Simulation summary

Within r2SCAN, F replacing Se (FSe) in zinc selenide is found to have a shortest F–Zn separation, defect charge +1 of 2.02 Å and a F off-site displacement, q = +1 of 0.64 Å.

Within HSE06, F replacing O (FO) in indium gallium zinc oxide (R3m) (on the 3a site with 1 Ga + 3 Zn neighbours at a mean 1.98 Å) is found to have a shortest F–Zn separation, defect charge +1 of 2.12 Å and a F off-site displacement, q = +1 of 0.14 Å.

Within r²SCAN+rVV10, F replacing Te (FTe) in zinc telluride is found to have a shortest F–Zn separation, defect charge +1 of 2.00 Å and a F off-site displacement, q = +1 of 0.85 Å.